Computed values

DFT (r2SCAN) predicts that B23SiAs4 (Cm, no. 8) has a unit cell dimension a of 10.77 Å, a b of 6.154 Å and a lattice parameter c of 8.793 Å.
DFT (PBEsol) gives substitutional bismuth on the silicon site (site 1 of 2) in 4H-silicon carbide (P6_3mc, no. 186) (substituted fraction x = 1/16) a unit cell dimension a of 3.125 Å, a lattice parameter c of 10.20 Å, an average distance from the dopant site to its 4 nearest neighbors of 2.151 Å and a ΔV/V (per-atom volumes) of 4.133 %.
DFT (PBE) gives substitutional zinc on the silver site in Sc2AgNaTe2Se2 (P4/mmm, no. 123) (substituted fraction x = 1/4) a unit cell dimension a of 5.733 Å, a lattice parameter c of 5.890 Å, an average distance from the dopant site to its 6 nearest neighbors of 2.804 Å and a ΔV/V (per-atom volumes) of -0.428 %.
DFT (r2SCAN) gives Al3Ga2Sb5 (C2, no. 5) a unit cell dimension a of 13.77 Å, a b of 6.164 Å and a lattice parameter c of 9.734 Å.
r2SCAN+D3(BJ) predicts that substitutional phosphorus on the selenium site (site 5 of 8) in Ti2ZrHfSe8 (P3m1, no. 156) (dopant: P, 12.5%) has a unit cell dimension a of 3.663 Å, a lattice parameter c of 23.78 Å, an average distance from the dopant site to its 3 nearest neighbors of 2.473 Å and a ΔV/V (per-atom volumes) of -2.307 %.
DFT (PBE) gives Li substituting for Zn (site 4 of 8) in Zn8S7Se (P3m1) (12.5% Li) a unit cell dimension a of 3.850 Å, a lattice parameter c of 25.87 Å, an average distance from the dopant site to its 4 nearest neighbors of 2.461 Å and a ΔV/V (per-atom volumes) of 0.587 %.
DFT (PBE) gives CrZr2HfN4 (R3m, no. 160) a unit cell dimension a of 3.195 Å and a lattice parameter c of 30.29 Å.
DFT (PBEsol) gives In substituting for Zn in ZnTe (F-43m) (1 in 16) a unit cell dimension a of 6.107 Å, an average distance from the dopant site to its 4 nearest neighbors of 2.884 Å and a ΔV/V (per-atom volumes) of 2.515 %.
DFT (PBE) predicts that Pb substituting for Sb (next to 4 Bi, 2 Sb and 6 Yb) in YbBiSb (Amm2) (1 in 12) has a unit cell dimension a of 4.533 Å, a b of 4.580 Å, a lattice parameter c of 16.76 Å, an average distance from the dopant site to its 12 nearest neighbors of 3.503 Å and a ΔV/V (per-atom volumes) of 0.456 %.
DFT (PBE) gives Be substituting for Li in NaLiC2 (Imm2) (1 in 8) a unit cell dimension a of 4.176 Å, a b of 4.976 Å, a lattice parameter c of 6.087 Å, an average distance from the dopant site to its 2 nearest neighbors of 1.673 Å and a ΔV/V (per-atom volumes) of 2.031 %.
PBE+D3(BJ) predicts that Bi3SbSe2Te4 (Pm, no. 6) has a unit cell dimension a of 7.405 Å, a b of 4.271 Å, a lattice parameter c of 10.20 Å, a theoretical density of 7.523 g/cm3, a nearest-neighbor distance averaged over all atoms of 2.993 Å and a β (conventional cell) of 104.1 degrees.
DFT (PBE) predicts that β-silicon nitride has a unit cell dimension a of 7.662 Å, a lattice parameter c of 2.925 Å, a theoretical density of 3.133 g/cm3, a nearest-neighbor distance averaged over all atoms of 1.744 Å and a shortest nearest-neighbor distance of 1.742 Å. In experiments on it, a = 7.608, c = 2.911 Å (hexagonal, 298 K, hexagonal form with the shorter c axis) and the density is 3.2 g/cm³ (β, whisker).
DFT (PBE) predicts that substitutional carbon on the nitrogen site (3-fold site) in magnesium silicon nitride (MgSiN2) (R3m, no. 160) (substituted fraction x = 1/14) has a unit cell dimension a of 3.093 Å, a lattice parameter c of 16.11 Å, an average distance from the dopant site to its 3 nearest neighbors of 1.896 Å and a ΔV/V (per-atom volumes) of 0.451 %.
DFT (r2SCAN) gives Nb2Zr3HfN6 (P-6m2, no. 187) a unit cell dimension a of 3.098 Å and a lattice parameter c of 16.57 Å.
DFT (PBE) gives substitutional bismuth on the magnesium site in MgKAs (P4/nmm, no. 129) (substituted fraction x = 1/8) a unit cell dimension a of 4.671 Å, a lattice parameter c of 7.894 Å, an average distance from the dopant site to its 4 nearest neighbors of 2.973 Å and a ΔV/V (per-atom volumes) of 4.481 %.
DFT (PBE) gives Fe2CoAl (P4/mmm) a unit cell dimension a of 3.554 Å and a lattice parameter c of 3.776 Å.
DFT (PBEsol) predicts that substitutional phosphorus on the sulfur site in SnPbS2 (R-3m, no. 166) (substituted fraction x = 1/14) has a unit cell dimension a of 4.105 Å, a lattice parameter c of 20.20 Å, an average distance from the dopant site to its 6 nearest neighbors of 2.830 Å and a ΔV/V (per-atom volumes) of 0.096 %.
DFT (PBEsol) gives calcium on a lattice site in face-centered cubic strontium (substituted fraction x = 1/27) a unit cell dimension a of 5.914 Å, an average distance from the dopant site to its 12 nearest neighbors of 4.138 Å and a ΔV/V (per-atom volumes) of -1.210 %.
DFT (PBEsol) predicts that substitutional selenium on the arsenic site in Al2SbAs (P-4m2, no. 115) (substituted fraction x = 1/8) has a unit cell dimension a of 4.210 Å, a lattice parameter c of 5.859 Å, an average distance from the dopant site to its 4 nearest neighbors of 2.588 Å and a ΔV/V (per-atom volumes) of 0.164 %.
DFT (r2SCAN) gives chalcopyrite silver indium diselenide a unit cell dimension a of 6.148 Å and a lattice parameter c of 11.88 Å. In experiments on it, a = 6.1, c = 11.645 Å (chalcopyrite, X-ray diffraction).
DFT (PBEsol) predicts that substitutional germanium on the aluminum site (site 1 of 3) in Al2GaP3 (C222, no. 21) (substituted fraction x = 1/8) has a unit cell dimension a of 5.502 Å, a b of 16.19 Å, a lattice parameter c of 5.486 Å, an average distance from the dopant site to its 4 nearest neighbors of 2.387 Å and a ΔV/V (per-atom volumes) of 0.022 %.
DFT (PBE) predicts that substitutional antimony on the platinum site in PtLiF6 (R-3, no. 148) (substituted fraction x = 1/4) has a unit cell dimension a of 5.223 Å, a lattice parameter c of 13.73 Å, an average distance from the dopant site to its 6 nearest neighbors of 1.919 Å and a ΔV/V (per-atom volumes) of 2.139 %.
r2SCAN+D3(BJ) gives BiSbSeTe2 (C2/m, no. 12) a unit cell dimension a of 20.55 Å, a b of 4.247 Å, a lattice parameter c of 7.372 Å, a theoretical density of 6.913 g/cm3, a nearest-neighbor distance averaged over all atoms of 2.996 Å and a β (conventional cell) of 96.80 degrees.
DFT (PBE) predicts that Pb2GaHg2Pt (R-3m, no. 166) has a unit cell dimension a of 4.739 Å and a lattice parameter c of 24.30 Å.